{"formula": "crystalline AlP (F-43m) containing 6.25 Zn_Al impurities per hundred Al sites (1.5×10²¹ cm⁻³)", "case": "periodic array of neutral dopants, at the undoped r2SCAN lattice, no spin-orbit coupling", "xc": "HSE06 on r2SCAN geometries", "remark": "not checked against measurements", "dopant scattering potential for holes (rms matrix element times cell volume, between states 0.81 Å⁻¹ apart and 0.16 eV from the band edge) [eV Å³]": 82}
{"formula": "crystalline GaSb (F-43m) containing 6.25 Cd_Ga impurities per hundred Ga sites (1.1×10²¹ cm⁻³)", "case": "periodic array of neutral dopants, at the undoped r2SCAN+rVV10 lattice, no spin-orbit coupling", "xc": "LAK on r2SCAN geometries", "remark": "not checked against measurements", "dopant scattering potential for holes (rms matrix element times cell volume, between states 0.73 Å⁻¹ apart and 0.32 eV from the band edge) [eV Å³]": 110}
{"formula": "Ca-substituted InSb (F-43m, 3.12% Ca occupancy on the In site, 4.5×10²⁰ cm⁻³)", "case": "periodic array of neutral dopants, at the undoped r2SCAN+rVV10 lattice, no spin-orbit coupling", "xc": "LAK on r2SCAN geometries", "remark": "not checked against measurements", "dopant scattering potential for holes (rms matrix element times cell volume, between states 0.48 Å⁻¹ apart and 0.25 eV from the band edge) [eV Å³]": 54}
{"formula": "Be-substituted AlP (F-43m, 3.12% Be occupancy on the Al site, 7.6×10²⁰ cm⁻³)", "case": "periodic array of neutral dopants, at the undoped r2SCAN lattice, no spin-orbit coupling", "xc": "TASK on r2SCAN geometries", "remark": "not checked against measurements", "dopant scattering potential for holes (rms matrix element times cell volume, between states 0.57 Å⁻¹ apart and 0.15 eV from the band edge) [eV Å³]": 34}
{"formula": "GaP (F-43m) with C on 1.56% of the P sites (3.9×10²⁰ cm⁻³)", "case": "periodic array of neutral dopants, at the undoped r2SCAN lattice, no spin-orbit coupling", "xc": "TASK on r2SCAN geometries", "remark": "not checked against measurements", "dopant scattering potential for holes (rms matrix element times cell volume, between states 0.50 Å⁻¹ apart and 0.20 eV from the band edge) [eV Å³]": 15}